DFT results

r2SCAN meta-GGA gives RbInH2 (Cmcm) a magnitude of the In quadrupole coupling constant of 132 MHz, a highest pure quadrupole resonance frequency of indium of 22.0 MHz, a Vzz(H) of 0.62 ×10²¹ V/m², a quadrupole asymmetry parameter for hydrogen of 0.00, a magnitude of the H quadrupole coupling constant of 0.043 MHz and a highest pure quadrupole resonance frequency of hydrogen of 0.032 MHz.
r2SCAN meta-GGA gives Cs3GdSb2O6 (P-3m1) a magnitude of the Sb quadrupole coupling constant of 380 MHz, a highest pure quadrupole resonance frequency of antimony of 114 MHz, a Vzz(O) of 8.28 ×10²¹ V/m², a quadrupole asymmetry parameter for oxygen of 0.01, a magnitude of the O quadrupole coupling constant of 5.13 MHz and a highest pure quadrupole resonance frequency of oxygen of 1.54 MHz.
r2SCAN meta-GGA gives Zr4NiP (P4/mcc) a magnitude of the Ni quadrupole coupling constant of 11.1 MHz, a highest pure quadrupole resonance frequency of nickel of 5.53 MHz, a Vzz(P) of 7.94 ×10²¹ V/m² and a quadrupole asymmetry parameter for phosphorus of 0.00.
r2SCAN meta-GGA predicts that ordered Zr0.5Ti0.5O2 (C2/m) has a magnitude of the Ti quadrupole coupling constant of 10.8 MHz and a highest pure quadrupole resonance frequency of titanium of 2.25 MHz.
r2SCAN meta-GGA predicts that Rb2Hf(PO4)2 (P-3) has a magnitude of the Hf quadrupole coupling constant of 250 MHz, a highest pure quadrupole resonance frequency of hafnium of 53.6 MHz, a Vzz(P) of -2.84 ×10²¹ V/m² and a quadrupole asymmetry parameter for phosphorus of 0.00.
r2SCAN+rVV10 predicts that Ba2InTiS5 (Cmc2_1) has a magnitude of the Ti quadrupole coupling constant of 36.7 MHz and a highest pure quadrupole resonance frequency of titanium of 7.86 MHz.
r2SCAN meta-GGA predicts that Ti2V2Ga (C2/m) has a magnitude of the V quadrupole coupling constant of 3.37 MHz, a highest pure quadrupole resonance frequency of vanadium of 0.721 MHz, a Vzz(Ga) of 8.58 ×10²¹ V/m², a quadrupole asymmetry parameter for gallium of 0.26, a magnitude of the Ga quadrupole coupling constant of 35.5 MHz and a highest pure quadrupole resonance frequency of gallium of 17.9 MHz.
r2SCAN+rVV10 gives Rb2TaSeCl5 (I4mm) a magnitude of the Ta quadrupole coupling constant of 1169 MHz, a highest pure quadrupole resonance frequency of tantalum of 250 MHz, a Vzz(Se) of -11.7 ×10²¹ V/m² and a quadrupole asymmetry parameter for selenium of 0.00.
r2SCAN meta-GGA predicts that MgZrIn2 (I4/mmm) has a magnitude of the Zr quadrupole coupling constant of 3.20 MHz and a highest pure quadrupole resonance frequency of zirconium of 0.959 MHz.
r2SCAN meta-GGA gives ScCo2AlC (Cmcm) a magnitude of the Co quadrupole coupling constant of 50.8 MHz, a highest pure quadrupole resonance frequency of cobalt of 10.1 MHz, a Vzz(Al) of 2.13 ×10²¹ V/m², a quadrupole asymmetry parameter for aluminum of 0.32, a magnitude of the Al quadrupole coupling constant of 7.53 MHz and a highest pure quadrupole resonance frequency of aluminum of 2.22 MHz.
r2SCAN meta-GGA gives Rb2Mg(SeO3)2 (R-3m) a magnitude of the Mg quadrupole coupling constant of 0.847 MHz, a highest pure quadrupole resonance frequency of magnesium of 0.254 MHz, a Vzz(Se) of -34.5 ×10²¹ V/m², a quadrupole asymmetry parameter for selenium of 0.00, a Vzz(O) of 13.6 ×10²¹ V/m² and a quadrupole asymmetry parameter for oxygen of 0.03.
r2SCAN meta-GGA predicts that MnCuAu2 (Pmmn) has a magnitude of the Cu quadrupole coupling constant of 6.48 MHz and a highest pure quadrupole resonance frequency of copper of 3.29 MHz.
r2SCAN+rVV10 gives C7H5Cl6OSb (P2_1/m) a magnitude of the O quadrupole coupling constant of 7.53 MHz and a highest pure quadrupole resonance frequency of oxygen of 2.09 MHz.
r2SCAN+U predicts that LaMnO4 (I4_1/amd) has a magnitude of the Mn quadrupole coupling constant of 36.0 MHz, a highest pure quadrupole resonance frequency of manganese of 10.8 MHz, a Vzz(O) of 7.85 ×10²¹ V/m², a quadrupole asymmetry parameter for oxygen of 0.09, a magnitude of the O quadrupole coupling constant of 4.86 MHz and a highest pure quadrupole resonance frequency of oxygen of 1.46 MHz.
r2SCAN meta-GGA predicts that Ba2NiRh3Sn4 (P-4m2) has a magnitude of the Ni quadrupole coupling constant of 3.87 MHz and a highest pure quadrupole resonance frequency of nickel of 1.94 MHz.
r2SCAN+rVV10 gives SrZrTe4 (Cmcm) a magnitude of the Zr quadrupole coupling constant of 17.2 MHz and a highest pure quadrupole resonance frequency of zirconium of 5.15 MHz.